Calculated properties

gaseous Zr(OMe)3(OSiMe3), name: trimethoxo(trimethylsiloxo)zirconium / G0W0@ωB97X-D3(BJ)//ωB97X-D3(BJ) (remark: not checked against measurements) / binding energy of occupied level 19 (counted from the highest, with levels of like energy grouped) 29.7 eV / binding energy of occupied level 20 (counted from the highest, with levels of like energy grouped) 37.1 eV
intermediate of the gas-phase reaction HfCl4 + Si(OH)3(Si(OH)3) → Hf(Si(OH)3)Cl3 + SiCl(OH)3, singlet, whose only reacting bonds are the old Si-Si and the new Si-Cl, off the path; second reactant: a molecular model of an oxygen vacancy, which is an Si-Si bond; surface modeled: silica / ωB97M-V//ωB97X-D3(BJ) (remark: not checked against measurements) / enthalpy at 298 K relative to the separated reactants -109.6 kJ/mol
4-layer GaSe with AbbA CaaC AccA CaaC stacking, site letters run upward through the stack, cations lowercase and anions uppercase / DFT (LDA) (remark: not checked against measurements) / mean electrostatic potential at layer 2's atoms minus layer 1's (from the bottom) 42.1 mV / mean electrostatic potential at layer 3's atoms minus layer 2's (from the bottom) -1.0 mV / mean electrostatic potential at layer 4's atoms minus layer 3's (from the bottom) -10.3 mV
adsorbed K adatom on a free-standing pentagonal PdSe2 sheet one layer thick / DFT-HSE06 (remark: a charge is only barely stable) / most stable charge with Fermi level in mid gap 1 e / highest stable charge 1 e / lowest stable charge -1 e
aqueous reaction with reactants S(O)2(OH)(OOH) and SiH(OH)(SiH3)2 and products H2SO4 and Si(OH)2(SiH3)2, undissociated species, c = 1 mol/L, pure H2O as implicit solvent only / ωB97M-V/C-PCM//B3LYP-D4 (remark: checked against only a few measurements) / Gibbs energy of reaction at 25 °C -449.9 kJ/mol
Zn2SiO4 glass, reaction Si-O + CH3OH → Si-OCH3 + H-O of one molecule with one Si-O bond, at a representative 1.65 Å Si–O bond, with the attacked Si coordinated by 4 O, and the leaving O by 1 Si and 2 Zn at 90° and 161° to that bond / PBE0-D3(BJ) on r2SCAN+rVV10 geometries (remark: the same calculation in r2SCAN+rVV10 missed its lab check on reaction energies; a learned potential made the glass; other bonds change too; the search is unsure in glasses with a metal; the attacked bond doesn't fully break; includes a lasting rearrangement of the glass) / reaction energy (from the free gas and the empty glass, negative if favourable) 1.95 eV
MgAl2O4 spinel in Fd-3m, Pt on Mg's site, with the pure elements as reservoirs / DFT-HSE06 (remark: a hybrid suits this metal reservoir poorly; not checked against measurements) / formation energy with Fermi level at valence band top (charge -1) 12.86 eV / formation energy with Fermi level at valence band top (charge -2) 17.79 eV
low-density amorphous InGaZnO4 (5.53 g/cm³), O atom (bonded to 1 In, 1 Ga and 1 Zn; 2.59 Å from the defect) at an O vacancy holding one H (charge -1; as H on metal; the missing O was bonded to 1 Ga and 2 Zn; nearest metals Zn at 1.2 Å, Zn at 1.8 Å, Ga at 1.9 Å, Zn at 3.3 Å and Ga at 3.8 Å) / DFT-r2SCAN (remark: such values missed their lab check; a learned potential made the glass; it may ionize in a larger cell; metals trap two of the electrons, and in HSE06 such forms are almost never as stable as charge +1) / quadrupole coupling C_Q of ¹⁷O 4.78 MHz / field-gradient asymmetry η 0.48
cyclo[C(CH2)CHCHCHCH] adsorbed on Ir(211) precovered with 3.7 O per nm², 1.09 nm² cell / RPBE//rev-vdW-DF2 (remark: the same calculation in rev-vdW-DF2 missed its lab check on clean surfaces) / adsorption energy (negative if bound) -1.47 eV / change in adsorption energy from the clean surface (positive if weaker) 0.99 eV
interstitially incorporated Ga in amorphous La2O3, charge: +3, configurational average over supercells / DFT-r2SCAN (remark: not checked against measurements; a learned potential made the glass) / barrier to migrate 10 Å from its lowest site 3.27 eV
CdS in F-43m, in tension along [111], other stresses relaxed / DFT-r2SCAN (remark: this method missed its lab check) / ideal tensile strength (first peak of the true stress) 10.7 GPa / ratio of the ideal strength to the Young's modulus 0.157
Ru(CH3C(O)CHC(CH2)O)(acac)(CO)2 adsorbed on Al/Ru-terminated RuAl(110), acac: acetylacetonate / RPBE//rev-vdW-DF2 (remark: the same calculation in rev-vdW-DF2 missed its lab check) / formation energy (against Ru(s), CH4(g), H2O(g) and H2(g)) 16.86 eV
Si_B-doped cubic BN (F-43m) at 1.56% B-site occupancy (1.3×10^21 cm^-3), neutral dopants in a periodic supercell, undoped r2SCAN lattice parameters, without SOC / DFT-r2SCAN (remark: not checked against measurements) / Fermi level above the conduction band edge 0.471 eV
Al3O3N glass, reaction Al-N + NH3 → Al-NH2 + H-N of one molecule with one Al-N bond, lowest value found among bonds of this type / r2SCAN+rVV10 (remark: this method missed its lab check on reaction energies; a learned potential made the glass; the search is unsure in glasses with a metal; the attacked bond doesn't fully break) / reaction energy (from the free gas and the empty glass, negative if favourable) -1.05 eV
gaseous MgCp(NEt2), name: (cyclopentadienyl)(diethylamido)magnesium / ωB97X-D3(BJ) / Hirshfeld charge on the Mg atom 0.53 e / Hirshfeld charge on the cyclopentadienyl ligand -0.22 e / Hirshfeld charge on the diethylamido ligand -0.31 e
hafnium disilicide (HfSi2) in #63, self-supporting film (orientation (010), thickness 0.97 nm), 6 atomic layers, Si termination top and bottom, bulk-truncated d12(Si–Hf) = 2.10 Å / PBEsol on rescaled r2SCAN geometries (remark: this method missed its lab check on elements' work functions) / work function 5.29 eV
rutile titanium dioxide in #136, palladium at the titanium position (Pd_Ti), charge -1, spin 1/2, about D2h symmetry, nucleus: Ti with 6 O at 1.88 to 2.01 Å, 2.91 Å from the atom with the most spin, mean of 2 alike / PBEsol on HSE06 geometries (remark: not checked against measurements) / quadrupole coupling eQVzz/h of ⁴⁷Ti 19.8 MHz
a 2-atom Fe cluster on bare MgO(100), lowest heaped or upright form / r2SCAN+rVV10 (remark: the heaped form may be barely stable, or a saddle) / shortest Fe-Fe distance within the cluster 2.16 Å / shortest distance to a surface O atom 1.87 Å / net Bader charge on the cluster -0.10 e / net Hirshfeld spin moment on the cluster 6.0 μB / adhesion energy against the free cluster frozen in this shape (positive if bound) 1.61 eV
interstitial O atom in the vicinity of the a-Al2O3/a-SiO2 interface, 0.5 Å into the amorphous Al2O3 from interface 2, bonded to 1 O + 1 Si at charge +1, bonded to 1 Al + 1 Si at charge -2, Fermi level at the VBM of amorphous Al2O3, against O2 molecules / DFT-r2SCAN (remark: one site in one model; not checked against measurements) / formation energy (charge 0) 1.05 eV
silicon (100)-(2×1) with a single hydrogen on each dimer atom, etch step (*Si)SiBr3 + Br(g) → *Si• + SiBr4(g) (Br• breaking the last Si-Si back bond; once the site has reacted with 2 HBr), surface area of 1.18 nm² per cell / HSE06-D3(BJ)//r2SCAN+rVV10 (remark: not checked against measurements; the path was followed in a higher electronic state) / desorption energy of the gaseous product 0.64 eV
dicobalt silicide (Co2Si) in #62, random vacancies on the Si sublattice, Mott two-current model, 6.2 in every 100 lattice sites, equivalent to 19% of Si sites, spins initialized ferromagnetically, lattice vibrations neglected, direction-averaged / PBEsol + Kubo-Greenwood (remark: may be somewhat high, as the method gives the perfect crystal a resistivity too; spin mixing could raise it; unreliable and perhaps mostly an artifact, as the method gives even the perfect crystal a sizable resistivity; the host has few or slow carriers, so it may be off severalfold; any ferromagnetism of this host is weak, and may not be real; not fully relaxed) / residual resistivity 117 μΩ cm / residual resistivity per defect concentration 19 μΩ cm per % of sites
reactant complex of the gas-phase ligand exchange SiH(CH3)2(N(CH3)2) + AlH3 → SiH2(CH3)(N(CH3)2) + AlH2(CH3), spin singlet / PW6B95-D3(BJ)//ωB97X-D3(BJ) (remark: not checked against measurements) / enthalpy at 298 K relative to the separated reactants -124.1 kJ/mol
pristine (0001) facet of α-phase Al2O3, Nb atom (bonded to 5 Cl, and to 3 O of the surface) of intact adsorbed NbCl5, at a coverage of 0.73/nm² / r2SCAN on r2SCAN+rVV10 geometries (remark: at best metastable, as a reacted form is lower) / Bader charge of Nb (ground state) 2.50 e
N on O's site near the interface of amorphous SiO2 on amorphous InGaZnO4, 1.3 Å into the amorphous InGaZnO4 from interface 1, at a site bonded to 1 Ga + 2 In / DFT-HSE06 (remark: one site in one model) / net spin moment (charge state 0) 1 μB / length of the N atom's shortest bond, to Ga (charge state 0) 1.905 Å / intrinsic atomic orbital (IAO) charge of the N atom (charge state 0) -0.67 e / largest Hirshfeld spin of one atom, on N (charge state 0) 0.82 μB
adsorbate-free Rh(111), C atom (in C2H6N; bonded to 3 H and N; one of 2 alike) of the adsorbed product of the step SiMe3* → SiMe2* + Me* (earlier: SiMe3(NMe2) dissociates at its bond to NMe2), at a coverage of 1.01/nm² / PBEsol ΔSCF on r2SCAN+rVV10 geometries (remark: its lab check passed, but had no case like this; the product may have lower forms) / core-level C 1s binding energy (from the Fermi level, calibrated to one measured line) 285.00 eV
amorphous gallium zinc oxide with an atomic Ga:Zn ratio of 2:1, O atom (neighbours Ga at 1.84 Å (which has 4 O), Ga at 1.95 Å (3 O), Zn at 2.03 Å (4 O), Zn at 2.38 Å (5 O); 3.26 Å from the defect) at an O vacancy (charge 0; the missing O was bonded to 2 Ga and 1 Zn; nearest metals Ga at 1.5 Å, Ga at 1.5 Å, Zn at 2.3 Å, Ga at 2.9 Å and Ga at 3.3 Å), 1 eV smearing, energy calibration from the experimental ZnO peak position / r2SCAN with a full core hole (remark: such values missed their lab check; a learned potential made the glass) / onset of the O K-edge absorption (where the cross-section reaches 0.25 Mb) 532.44 eV / centroid of the O K-edge absorption (over 528 to 548 eV) 538.62 eV / peak energy of the O K-edge absorption (1st of 2 peaks) 534.1 eV / peak energy of the O K-edge absorption (2nd of 2 peaks) 538.3 eV
monoclinic HfO2(-111) hydroxylated to 2.3 terminal OH/nm² and 2.3 bridging OH/nm², reaction O-AlEt2* + H2O → O-AlEt(OH)* + C2H6 (co-reactant's ligand exchange; following O-H* + AlEt3 → O-AlEt2* + C2H6; the grafted Al is bonded to one O and one OH of the surface), in-plane supercell area of 1.31 nm² / HSE06-D3(BJ)//r2SCAN+rVV10 (remark: not checked against measurements) / adsorption energy before reaction (negative if bound) -1.34 eV / reaction energy (from the separated reactants to the separated products) -2.07 eV / reaction energy (from the separated reactants to the separated products, at the best site found) -2.14 eV / reaction energy (from the separated reactants to the adsorbed products, before desorption) -2.49 eV / desorption energy of the gaseous product 0.42 eV
gallium arsenide (GaAs), carbon interstitial (C_i), charge state 0, 2 unpaired spins, defect concentration 1e20 cm⁻³ / PBEsol (partly with r2SCAN force constants) + T-matrix and Boltzmann transport (remark: the same calculation in r2SCAN missed its lab check; leaves out scattering by the defect's spin or reorientation; from a small supercell, whose images affect the defect strongly) / lattice thermal conductivity at 300 K (with only the defect's force-constant change, as if it had no mass) 21.0 W/(m K)
a single Ni adatom on monolayer MoS2 under 3% of biaxial tension / r2SCAN+rVV10 (remark: this method missed its lab check on metal adatoms) / adsorption energy from the free atom (negative if bound) -3.391 eV
low-density amorphous SiO2 network, reaction Si-O + NH3 → Si-NH2 + H-O of one molecule with one Si-O bond, attack on Si bonded to 4 O, cleaving one typical 1.61 Å bond to O that bridges 2 Si at 146° / transition-state theory on r2SCAN+rVV10 (remark: not checked against measurements; the glass is a bond-switching model; rough, as the saddle's unstable mode wasn't resolved; no tunnelling or back reaction) / log10 of the rate per bond in s⁻¹ (in equilibrium with the gas at 1 bar, 400 °C) -8.0 / log10 of the rate per bond in s⁻¹ (in equilibrium with the gas at 1 bar, 900 °C) -2.4
gaseous LaCl3(py), name: trichloro(pyridine)lanthanum / binary-encounter-Bethe (BEB) theory on G0W0 levels//ωB97X-D3(BJ) (remark: not checked against measurements) / electron-impact ionization rate coefficient (Maxwellian electrons, kT = 2 eV) 7.6e-16 m³/s / electron-impact ionization rate coefficient (Maxwellian electrons, kT = 3 eV) 6.5e-15 m³/s / electron-impact ionization rate coefficient (Maxwellian electrons, kT = 5 eV) 4.2e-14 m³/s / electron-impact ionization rate coefficient (Maxwellian electrons, kT = 10 eV) 2.1e-13 m³/s
Ga2O3 in the amorphous phase, Ga atom (bonded to 5 O; 3.37 Å from the defect) at interstitial H (charge -1; as a hydroxyl; nearest metals Ga at 2.4 Å, Ga at 2.5 Å, Ga at 2.8 Å, Ga at 3.0 Å and Ga at 3.0 Å) / DFT-r2SCAN (remark: not checked against measurements; a learned potential made the glass; metals trap two of the electrons; includes a lasting rearrangement of the glass; without the cell's charged background, about 0.2 eV higher per unit of positive charge; with the core hole its sign may differ) / initial-state Ga 1s binding-energy shift (relative to its element's mean in the defect-free film) 0.29 eV / initial-state Ga 1s binding-energy shift (relative to the same atom without the defect) -0.07 eV